Calculated properties

| Formula | Space group | System | experiment | Theory | Remark | Electron affinity [eV] |
|---|---|---|---|---|---|---|
| GaAlSb2 | R3m | (11-20) surface, 8.7 Å film | - | HSE06@PBE | - | 3.79 |
| Na3As-type Na3Sb(0001) slab | - | d_slab = 14.3 Å | Na3Sb (P63/mmc): electron affinity = 2.1 eV | HSE06@PBE | - | 2.07 |
| InSbTe3 | - | sheet | - | DFT (PBEsol) | doubtful | 4.95 |
| wurtzite CdTe(10-10) slab | - | d_slab = 15.9 Å | CdTe (F-43m): electron affinity = 4.28 eV (p-type) | PBE0@PBE | - | 3.63 |
| SnSe2 | - | sheet | - | BLYP | - | 5.29 |
| 4H-GaSe | - | two-dimensional structure, 2-layer-thick film | GaSe (phase not stated): electron affinity = 3.35 eV | PBE0@PBE | - | 3.34 |
| ordered Mg0.5Cd0.5S(11-20) slab | No. 156 | d_slab = 8.1 Å | - | PBE+D3 | - | 3.77 |
| BN | No. 42 | two-dimensional structure, 3-layer-thick film | BN (cubic, F-43m): electron affinity = -0.3 eV | optB88-vdW | - | 2.02 |